Compound & Symmetry & Functional & Result \\
\hline
FePO$_4$ & #181 & r2SCAN+U & 3d-projected electron count per Fe site in the occupied bands 5.7; normalized first moment of the occupied Fe 3d projected density of states about the VBM -5.28 eV; 3p-projected electron count per P site in the occupied bands 1.0; normalized first moment of the occupied P 3p projected density of states about the VBM -5.04 eV; 2p-projected electron count per O site in the occupied bands 5.1; normalized first moment of the occupied O 2p projected density of states about the VBM -2.79 eV \\
Ni$_3$Mn$_2$Ti(PO$_4$)$_6$ & #1 & r2SCAN+U & 3p-projected electron count per P site in the occupied bands 1.0; normalized first moment of the occupied P 3p projected density of states about the VBM -5.47 eV; 2p-projected electron count per O site in the occupied bands 5.0; normalized first moment of the occupied O 2p projected density of states about the VBM -3.36 eV \\
La$_4$MgGa$_3$ & #123 & r²SCAN & 5d-projected electron count per La site in the occupied bands 2.3; mean energy of the filled lanthanum 5d states measured from the Fermi level -1.64 eV; 4f-projected electron count per La site in the occupied bands 0.2; mean energy of the filled lanthanum 4f states measured from the Fermi level -0.89 eV; 4s-projected electron count per Ga site in the occupied bands 1.2; mean energy of the filled gallium 4s states measured from the Fermi level -5.82 eV \\
Zn$_3$OF$_4$ & #9 & r²SCAN & 3d-projected electron count per Zn site in the occupied bands 9.9; normalized first moment of the occupied Zn 3d projected density of states about the VBM -4.34 eV; 2p-projected electron count per O site in the occupied bands 5.4; normalized first moment of the occupied O 2p projected density of states about the VBM -1.57 eV; 2p-projected electron count per F site in the occupied bands 5.8; normalized first moment of the occupied F 2p projected density of states about the VBM -4.44 eV \\
YbHg$_3$ & #194 & r²SCAN & 5d-projected electron count per Yb site in the occupied bands 2.5; mean energy of the filled ytterbium 5d states measured from the Fermi level -3.39 eV; 4f-projected electron count per Yb site in the occupied bands 13.8; mean energy of the filled ytterbium 4f states measured from the Fermi level -0.41 eV; 5d-projected electron count per Hg site in the occupied bands 9.9; mean energy of the filled mercury 5d states measured from the Fermi level -7.71 eV \\
La$_4$SbNSe$_2$ & #63 & r2SCAN+rVV10 & 5p-projected electron count per Sb site in the occupied bands 3.8; mean energy of the filled antimony 5p states measured from the Fermi level -2.21 eV; 2p-projected electron count per N site in the occupied bands 3.8; mean energy of the filled nitrogen 2p states measured from the Fermi level -2.92 eV; 4p-projected electron count per Se site in the occupied bands 4.5; mean energy of the filled selenium 4p states measured from the Fermi level -4.34 eV \\
Na$_3$Cu(NO$_3$)(P$_2$O$_7$)·3H$_2$O & #11 & r2SCAN+U & 1s-projected electron count per H site in the occupied bands 0.4; normalized first moment of the occupied H 1s projected density of states about the VBM -6.79 eV; 2p-projected electron count per O site in the occupied bands 4.9; normalized first moment of the occupied O 2p projected density of states about the VBM -3.16 eV \\
Ba$_3$La$_2$Cr$_2$Ti$_3$O$_{15}$ & #65 & r2SCAN+U & 5p-projected electron count per Ba site in the occupied bands 5.9; normalized first moment of the occupied Ba 5p projected density of states about the VBM -11.01 eV; 5d-projected electron count per La site in the occupied bands 1.1; normalized first moment of the occupied La 5d projected density of states about the VBM -3.42 eV; 4f-projected electron count per La site in the occupied bands 0.2; normalized first moment of the occupied La 4f projected density of states about the VBM -2.38 eV \\